DFT results

Sn5Te6 in C2/m, (110) surface, 12.4 Å film
functional: HSEsol
mean density of states in a window of roughly ±0.2 eV centred on EF: 0.383 states/eV per atom